{"formula": "BaMg2F6(301) surface", "sg": "Pnma", "xc": "r2SCAN", "remark": "perhaps lowered by a distortion", "surface formation energy [J m⁻²]": 0.62}
{"formula": "FeSn15Te16(11-1) surface", "sg": "Fmm2", "xc": "r2SCAN+rVV10", "surface formation energy [J m⁻²]": 0.42}
{"formula": "9R-BaRuO3", "sg": "R-3m", "case": "(10-11) surface", "xc": "RPBE", "DFT-RPBE adsorption energy E_ads of H [eV]": -0.62, "*CH3 adsorption energy ΔE from RPBE [eV]": 0.45, "E_ads(H) − E_ads(CH3) (RPBE) [eV]": -1.06}
{"formula": "FeSi-type RuSi(111) surface", "xc": "r2SCAN", "remark": "may be polar", "surface formation energy [J m⁻²]": 2.47}